Simulation summary

[PBEsol on HSE06 geometries] zinc-blende GaAs (F-43m), Ga–S complex (Ga_As–S_As), charge +1, spin 1, about Cs symmetry, nucleus: Ga with 4 Ga at 2.39 to 2.52 Å, part of the defect and with the most spin (remark: the ground state is unsure): site spin magnetisation (Voronoi-cell integration) = 0.373 electrons
[HSE06 on r2SCAN geometries] amorphous In-Zn oxide (In:Zn = 1:2), Zn atom (bonded to 4 O; 3.85 Å from the defect) at an O vacancy holding two H (charge 0; as two H on metals; the missing O was bonded to 2 In and 2 Zn; nearest metals Zn at 1.9 Å, In at 2.4 Å, Zn at 2.6 Å, In at 2.8 Å and Zn at 3.0 Å) (remark: such values missed their lab check; a learned potential made the glass): C_Q(⁶⁷Zn) = 28.1 MHz
[transition-state theory on r2SCAN+rVV10] a single Ir adatom on bare α-quartz SiO2(0001), closed by siloxane bridges (remark: this method missed its lab check on barriers; it may desorb before it hops): k_hop per path along the easiest direction (T = 25 °C) = 2.1e-07 s⁻¹, k_hop per path along the easiest direction (T = 100 °C) = 0.0018 s⁻¹, k_hop per path along the easiest direction (T = 250 °C) = 52 s⁻¹, k_hop per path along the easiest direction (T = 400 °C) = 16000 s⁻¹
[r2SCAN-D4/SMD//B3LYP-D4 with no outer waters] C2H3N3 binding to [Cd(C2H3N3)(H2O)5]²⁺ in water (giving [Cd(C2H3N3)2(H2O)4]²⁺ + H2O), ligand, in any protonation state: 1,2,4-triazole (remark: the same calculation in ωB97M-V/SMD missed its lab check; the method's mean absolute error on like measurements is 10.1 log units): binding constant expressed as log10 K at 25 °C = 0.0
[transition-state theory on r2SCAN+rVV10] amorphous-phase Hf2Si2O5N2, one H2O molecule (remark: not checked against measurements; a learned potential made the glass; may hold only below about 10^-5 Pa; for the intact gas, which may also react with the glass; may be too low, as a cell with no path isn't counted; uncertain by an order of magnitude or more; a real film may be far more permeable; in some cells the gas reacts beyond the saddle, or a lower path may be missing): decadic logarithm of the gas permeability coefficient in mol/(m s Pa), low-concentration limit, 25 °C, median of 4 model cells = -47.5
[r2SCAN on HSE06 geometries] β-Ga2O3, Al–Be complex (Al_Ga–Be_Ga), charge +1, spin 1, on the Ga site with 4 O at a mean 1.84 Å and the Ga site with 6 O at a mean 2.00 Å, about C1 symmetry, nucleus: Ga with 4 O at 1.81 to 1.93 Å, 3.37 Å from the atom with the most spin: site spin magnetisation (Voronoi-cell integration) = -0.007 electrons
[HSE06 on r2SCAN geometries] amorphous In-Ga-Zn oxide (In:Ga:Zn = 4:1:1), In atom (neighbours O at 2.07, 2.08, 2.12, 2.24 and 2.34 Å; nearest metal Zn at 3.00 Å; 2.47 Å from the defect) at an O vacancy with one H 3.5 Å away (charge 0; as H on metal; the missing O was bonded to 2 In, 1 Ga and 1 Zn; the metals nearest to the vacant site are Zn at 1.9 Å, In at 1.9 Å, Zn at 2.7 Å, In at 2.7 Å and In at 3.5 Å) (remark: a learned potential made the glass; it may ionize in a larger cell; this form is never the stable one in HSE06): s-channel spin population in the atom's projector augmented-wave sphere = 0.002 electrons, p-orbital spin population in the atom's PAW sphere = 0.002 electrons, d-projected spin population within the atomic PAW sphere = 0.001 electrons
[rev-vdW-DF2] the reaction HCOOH* → HCO* + OH* on Mo(110) precovered with 1.7 C6H6 per nm², 1.75 nm² cell (remark: this method missed its lab check on clean surfaces' barriers): activation energy (E_a) relative to the adsorbed reactant state = 0.15 eV, reverse activation energy relative to the separately adsorbed products = 1.56 eV
[r2SCAN+rVV10] Al/Ta-substituted SrZrO3 in the perovskite structure (1 Zr-site Al and 1 Zr-site Ta per 8 f.u.), most stable configuration found, cell and ions fully relaxed, P-1 symmetry (remark: not checked against measurements): VBM O fraction = 0.96, normalized projection of the CBM onto Zr atoms = 0.45, normalized projection of the CBM onto Ta atoms = 0.42, normalized projection of the CBM onto O atoms = 0.08, normalized projection of the CBM onto Sr atoms = 0.05
[HSE06 on r2SCAN geometries] amorphous In-Ga-Zn oxide (In:Ga:Zn = 10:1:1), In atom (bonded to 5 O; 3.48 Å from the defect) at interstitial H (charge +1; as a hydroxyl; nearest metals In at 2.6 Å, In at 2.6 Å, Zn at 2.7 Å, In at 2.8 Å and In at 3.3 Å) (remark: such values missed their lab check, which had only other elements; a learned potential made the glass): ¹¹⁵In quadrupolar coupling constant C_Q = 297 MHz
[ωB97M-V/SMD//B3LYP-D4] aqueous reaction WO2(OH)-NHWO2OH + F⁻ (W–N cleavage, cluster model of an oxidized W nitride surface), 3 added explicit waters, c(etchant) = 1 mol/L, via initial addition of the new group to the metal (remark: this method missed its lab check; includes the metal's uptake of water; the metal may hold too few waters; forms with a further bridge, which can be much lower, were left out): ΔE_el(separated reactants → reactant complex) = -160.5 kJ/mol, electronic energy ΔE of transition state 1 (hydrogen transfer and W–F bond formation) referenced to the free reactants = -131.2 kJ/mol, electronic energy change from separated reactants to the intermediate in which the metal has gained a ligand other than water and the bond is still intact = -181.5 kJ/mol, electronic energy ΔE of the second TS (rupture of the W–N bond) measured from the separated reactants = -144.5 kJ/mol, E_elec(PC) rel. to isolated reactants = -216.1 kJ/mol
[PBEsol with a finer k-mesh on r2SCAN+rVV10 geometries] shorted thin-film capacitor of wurtzite-structured Ga0.67Sc0.33N(0001) with Ir-terminated IrAl(001) as top and bottom electrodes, abrupt-interface single-domain slab with 8 cation planes, minority cations forming ordered zigzag chains, film lattice imposed in plane on CsCl-type IrAl (remark: the same calculation in HSE06 missed its lab check): electron injection barrier at the electrode from which the polarization points away = 1.78 eV, electron barrier height for polarization directed toward the interface = 1.63 eV, p-type Schottky barrier with polarisation pointing away from the interface = 1.26 eV, depth of the valence-band maximum below the electrode Fermi level (P toward the interface) = 1.41 eV